DFT results

When a Ta₃Au(110) slab (P4/mmm) (7.1 Å slab) is calculated with r²SCAN+rVV10 (remark: doubtful: it includes the strain energy of another functional's geometry), the surface energy is 2.56 J/m2.
We ran DFT-PBEsol on a BaCaZnAs₂(110) slab (Cmc2₁) (4.2 Å slab) and found that its surface energy is 0.70 J/m2.
We ran DD-r²SCANH on a neutral O vacancy defect (site 3 of 4) in KB₂TaO₆ (Pmn2₁) (40-atom simulation cell) and found that its calculated widest gap near the Fermi level is 4.931 eV and its calculated gap between filled and empty levels is 4.931 eV.
When SrIn₂N₂ (P6₃/mmc) is calculated with DFT-PBEsol, the electron effective mass is 0.07 m_e.
When a Rb₂VCl₃F(100) slab (Immm) (4.2 Å slab) is calculated with DFT-HSE06 (remark: not the ground state), the magnetic moment is 0.43 μB/atom.
We ran DFT-PBEsol on neutral antisite Pd on the Au sublattice (12-fold site) in La₂Pd₂Au₃ (C2/m) (supercell size: 28 atoms, reference: pure elements) and found that its formation energy is 0.07 eV.
We ran DFT-r2SCAN on W substituting for Mn in Heusler MnCo2Si (Fm-3m) (1 in 8) and found that its substitution energy is 1.27 eV.
When a Zn-on-Ga substitution in Cu₂InGaTe₄ (I4̄2m) (on 1 of 4 sublattice sites) is calculated with DFT-r2SCAN, the substitution energy is 0.02 eV.
When a La₂Au₆Al(112̄0) slab (P3̄m1) (6.3 Å slab) is calculated with HSE12, the calculated band gap is 0.00 eV.
We ran DFT-HSE06 on a neutral Zr vacancy defect (site 2 of 3) in Zr₁₀Ga₆C (P3̄1m) (34-atom simulation cell) and found that its density of states within about 0.4 eV of the Fermi level is 0.559 states/eV per atom.
When a neutral Se vacancy defect (site 6 of 7) in a sheet of V₂Pt₃S₃Se₇ (30-atom simulation cell) is calculated with GAM (remark: doubtful), the work function is 5.29 eV.
We ran DFT-r2SCAN on a Sr₂MgPt₂Sn₃(010) slab (Cm) (4.4 Å slab) and found that its mean distance to the nearest neighbour is 2.767 Å, its distance between the film's outermost nuclei is 2.804 Å and its shortest distance between two atoms is 2.634 Å.
When Zr₂Sb (I4/mmm) is calculated with DFT-r2SCAN, the density of states within about 0.4 eV of the Fermi level is 0.642 states/eV per atom.
When a VGaO₂(112̄0) slab (R3̄m) (5.5 Å slab) is calculated with DFT-PBEsol, the work function is 4.28 eV.
When a neutral P vacancy (site 1 of 2) in Cu3P2O8 (R3) (26-atom cell) is calculated with DFT-HSE06 (remark: not the ground state; doubtful), the calculated widest gap near the Fermi level is 1.914 eV.
We ran DFT-r2SCAN on BaRh₂F₁₂ (P1̄) and found that its largest spin moment on one atom is 1.059 μB.
When a neutral Ba vacancy defect in Ba₃Pd₄Au₄ (I4̄2m) (33-atom simulation cell) is calculated with DFT-r2SCAN, the mean outward shift of the defect site's first shell of neighbours is 0.019 Å and the largest shift of a host atom is 1.024 Å.
When a Zr₃Ti₂Ag(110) slab (P4/mmm) (6.5 Å slab) is calculated with WC, the work function is 3.32 eV.
We ran DFT-r2SCAN on a Ru₂Si(010) slab (Pnma) (4.0 Å slab) and found that its surface energy is 2.37 J/m2.
When the (010) surface of Sr2CeIrO6 (P21/c) (5.8 Å film) is calculated with DFT-r2SCAN, the surface energy is 1.17 J/m2.
We ran DFT-PBEsol on a CrB-type molybdenum monoboride(100) slab (7.8 Å slab) and found that its work function is 4.44 eV.
We ran SG4 on a LaGa₄Al(110) slab (Cmcm) (8.6 Å slab) (remark: doubtful) and found that its density of states within about 0.2 eV of the Fermi level is 0.300 states/eV per atom.
When CaScSe₂ (P4/nmm) is calculated with DFT-HSE06, the density of states within about 0.2 eV of the Fermi level is 0.274 states/eV per atom.
We ran MEAM (force field) on Fe₃Co₃Ni (R3m) and found that its bulk modulus is 190 GPa.
We ran r²SCAN+SOC on a neutral Al vacancy defect (next to 3 As and 3 P) in GaAl₆P₃As₄ (P1̄) (28-atom simulation cell) and found that its density of states within about 0.4 eV of the Fermi level is 0.391 states/eV per atom.
When Sc3Ru2Ga (P4/mmm) is calculated with DFT-r2SCAN, the volume is 17.1 Å³/atom.
When the (11-20) surface of Li2BaSrSb2 (P-3m1) (4.8 Å film) is calculated with TASK, the calculated smallest direct gap is 2.132 eV.
We ran TASK on a Ca-on-Ga substitution in Ga₂S₂Te (I4₁md) (doped with 25% calcium) and found that its net spin moment of the cell is 1 μB and its largest spin moment on one atom is 0.259 μB.
We ran HISS on a TaMo(100) slab (C2/m) (11.9 Å slab) and found that its calculated band gap is 0.00 eV.
When a CaMgIn(001) slab (P4/nmm) (16.4 Å slab) is calculated with DFT-r2SCAN, the mean distance to the nearest neighbour is 3.116 Å, the distance between the film's outermost nuclei is 13.82 Å and the shortest distance between two atoms is 3.031 Å.
We ran BEEF-vdW on a PtSbSe(112̄0) slab (P3m1) (15.5 Å slab) and found that its work function is 5.12 eV.
We ran DFT (LDA) on a Ni3Sn-type Ni₃In(0001) slab (10.4 Å slab) (remark: doubtful: it includes the strain energy of another functional's geometry) and found that its surface energy is 1.95 J/m2.